Computed values

monoclinic gallia, defect pair of O-site S and a vacancy on the Ga sublattice, with the Ga site 4-coordinated by O (⟨d⟩ = 1.84 Å) and the O site 3-coordinated by Ga (⟨d⟩ = 1.91 Å), net spin moment 1 μ_B at q = -2, 0 μ_B at q = -3 by HSE06 (remark: one charge is never the lowest (negative U)) => mass-weighted displacement ΔQ between charge states -2 and -3 2.55 amu^½ Å, ΔR_max between charge states -2 and -3 0.23 Å
zincblende cadmium(II) telluride, Cd-site Pb, total magnetization (μB): 1 for q = +1, 0 for q = 0 by HSE06 => mass-weighted displacement ΔQ between charge states +1 and 0 3.14 amu^½ Å, ΔR_max between charge states +1 and 0 0.10 Å
wurtzite aluminium nitride [P63mc], N-site Cl, total magnetization (μB): 0 for q = +2, 1 for q = +1 by DD-r2SCAN => mass-weighted displacement ΔQ between charge states +2 and +1 1.90 amu^½ Å, ΔR_max between charge states +2 and +1 0.24 Å
HfZrO4 [Pc], Sc on Hf's site, net spin 2 μB at charge +1 and 1 μB at charge 0 by DD-r2SCAN (remark: the same atoms are lower as another defect) => mass-weighted displacement ΔQ between charge states +1 and 0 2.62 amu^½ Å, ΔR_max between charge states +1 and 0 0.18 Å
hexagonal germanium oxide, O-site F, total spin moment of 1 μB in the 0 charge state and 0 μB in the -1 charge state, with a metastable structure in the 0 charge state by HISS (remark: one charge is never the lowest (negative U); it has rearranged away from the named sites) => mass-weighted displacement ΔQ between charge states 0 and -1 10.95 amu^½ Å, ΔR_max between charge states 0 and -1 0.96 Å
4H-carborundum, Si-site Ru, h configuration on the Si sublattice, M(q = +1) = 1 μ_B, M(q = 0) = 0 μ_B by DD-r2SCAN => mass-weighted displacement ΔQ between charge states +1 and 0 0.50 amu^½ Å, ΔR_max between charge states +1 and 0 0.04 Å
wurtzite gallium(III) nitride [P63mc], defect pair of Ga-site Ca and Ga-site Si, total magnetization (μB): 1 for q = +1, 0 for q = 0 by DD-r2SCAN => mass-weighted displacement ΔQ between charge states +1 and 0 1.95 amu^½ Å, ΔR_max between charge states +1 and 0 0.14 Å
zinc-blende SiGe [F-43m], B on Si's site next to a vacancy of Si, an ordered alloy, net spin 0 μB at charge +1 and 1 μB at charge 0 by DD-r2SCAN (remark: the same atoms are lower as another defect) => mass-weighted displacement ΔQ between charge states +1 and 0 3.18 amu^½ Å, ΔR_max between charge states +1 and 0 0.21 Å
corundum (aluminium oxide), Al-site Nb, total magnetization (μB): 1 for q = +1, 2 for q = 0 by DD-r2SCAN => mass-weighted displacement ΔQ between charge states +1 and 0 1.19 amu^½ Å, ΔR_max between charge states +1 and 0 0.11 Å
monoclinic HfO2 [P21/c], N on O's site next to N on O's site, on the O site with 3 Hf neighbours at a mean 2.08 Å and the O site with 3 Hf neighbours at a mean 2.08 Å, net spin 1 μB at charge +1 and 0 μB at charge 0 by HISS (remark: it has rearranged away from the named sites; one charge is never the lowest (negative U)) => mass-weighted displacement ΔQ between charge states +1 and 0 4.61 amu^½ Å, ΔR_max between charge states +1 and 0 0.41 Å
zirconium orthosilicate [I41/amd], Zr-site La, total magnetization (μB): 1 for q = 0, 0 for q = -1 by HISS => mass-weighted displacement ΔQ between charge states 0 and -1 3.21 amu^½ Å, ΔR_max between charge states 0 and -1 0.40 Å
zincblende indium(III) phosphide [F-43m], In-site Rh, total magnetization (μB): 1 for q = +1, 2 for q = 0 by HSE06 (remark: the spin is unsure) => mass-weighted displacement ΔQ between charge states +1 and 0 2.56 amu^½ Å, ΔR_max between charge states +1 and 0 0.13 Å